Simulation summary

ScWB₄ (P6/mmm)
functional: DFT (r2SCAN)
field gradient Vzz (B): 0.20 ×10²¹ V/m²
field gradient's asymmetry (B): 0.00
quadrupole coupling size (B): 0.194 MHz
highest NQR line (B): 0.097 MHz

Zn₂Si₂SbAs₃ (C2)
functional: DFT (r2SCAN)
distance to the next valence band: 0.04 eV

Sc₆VBi₂ (P6̄2m)
functional: DFT (r2SCAN)
net moment: 0.00 μB per atom

Ni₇AlSb₂As₂ (I4/mmm)
functional: DFT (r2SCAN)
mean Bader charge (Ni): -0.32 e
mean Bader charge (Al): 2.01 e
mean Bader charge (Sb): 0.26 e
mean Bader charge (As): -0.15 e

KLi₂LaCl₆ (R3)
functional: r2SCAN+rVV10 shifted to the HSE06 gap
refractive index at long wavelengths: 1.70
electronic permittivity: 2.88
refractive index at 589 nm: 1.72
birefringence at long wavelengths: 0.015
birefringence at 589 nm: 0.015
Abbe number: 49

CdInSbTe (R3m)
functional: r2SCAN+rVV10
bulk over shear modulus: 2.45
longitudinal sound speed: 3.45 km/s
transverse sound speed: 1.78 km/s
mean sound speed: 1.99 km/s
Debye temperature: 181 K
minimum lattice thermal conductivity: 0.37 W/(m K)

Ga₄Al₂Bi (C2/m)
functional: DFT (r2SCAN)
energy of formation: 0.16 eV per atom

Y₅Zr₃N₈ (R3̄m)
functional: DFT (r2SCAN)
elastic constant (C11): 397 GPa
elastic constant (C12): 103 GPa
elastic constant (C13): 110 GPa
elastic constant (C33): 396 GPa
elastic constant (C44): 154 GPa
elastic constant (C14): -8.2 GPa

LT-Mg₂NiH₄
functional: DFT (r2SCAN)
energy of formation: -0.30 eV per atom

YAuSn (P6₃mc)
functional: DFT (r2SCAN)
bulk modulus: 86 GPa

CaCu₂Ga (R3̄m)
functional: DFT (r2SCAN)
field gradient Vzz (Ca): -2.84 ×10²¹ V/m²
field gradient's asymmetry (Ca): 0.00
quadrupole coupling size (Ca): 2.80 MHz
highest NQR line (Ca): 0.600 MHz
field gradient Vzz (Cu): 6.27 ×10²¹ V/m²
field gradient's asymmetry (Cu): 0.00

Zr₂RhPd (Amm2)
functional: DFT (r2SCAN)
energy of formation: -0.78 eV per atom

Sr₂Ag₂In (P4/mbm)
functional: DFT (r2SCAN)
reflectance (450 nm): 50 %
reflectance (550 nm): 62 %
reflectance (633 nm): 60 %
reflectance (650 nm): 59 %

Ni₃VSeS₃ (R3m)
functional: hybrid DFT (HSE06)
calculated band gap: 1.37 eV

Na4CuAuAs2 (C2/m)
functional: DFT (r2SCAN)
hole mass (at 3° from the normal to the ab plane): 0.14 m_e
hole mass (at 3° from a): 1.3 m_e
hole mass (along b): 16 m_e

ScRhCuGa (F-43m)
functional: DFT (r2SCAN)
colour CIELAB (L*): 70
colour CIELAB (a*): 8
colour CIELAB (b*): 1
colour CIELAB (C*): 9

Sc4FeSe (Pnma)
functional: DFT (r2SCAN)
nearest neighbours (Sc–Fe): 2.63 Å
nearest neighbours (Sc–Se): 2.83 Å

FeCo2Pt (I-4m2)
functional: DFT (r2SCAN)
energy of formation: -0.14 eV per atom

La₂Pd₄AuZn₃ (P4̄m2)
functional: DFT (r2SCAN)
mean Bader basin volume (La): 22.0 Å³
mean Bader basin volume (Pd): 21.2 Å³
mean Bader basin volume (Au): 23.1 Å³
mean Bader basin volume (Zn): 14.8 Å³

LaCo₂B₆ (Immm)
functional: DFT (r2SCAN)
mean Bader basin volume (La): 17.0 Å³
mean Bader basin volume (Co): 9.5 Å³
mean Bader basin volume (B): 7.9 Å³

SrSnWO6 (P-31c)
functional: hybrid DFT (HSE06)
calculated least direct gap: 4.18 eV
calculated band gap with spin-orbit coupling: 4.07 eV
calculated least direct gap with spin-orbit coupling: 4.15 eV

Cs₃Er₂Br₉ (R3̄c)
functional: r2SCAN+rVV10
elastic constant (C11): 32.1 GPa
elastic constant (C12): 11.1 GPa
elastic constant (C13): 8.4 GPa
elastic constant (C33): 28.3 GPa
elastic constant (C44): 5.6 GPa
elastic constant (C14): 0.1 GPa

CaCoSn3 (I4mm)
functional: DFT (r2SCAN)
mean Bader charge (Ca): 1.40 e
mean Bader charge (Co): -0.61 e
mean Bader charge (Sn): -0.26 e

ScMg₂Au₂Zn₂ (R3̄m)
functional: DFT (r2SCAN)
states at Fermi level with spin-orbit coupling: 0.38 per eV per atom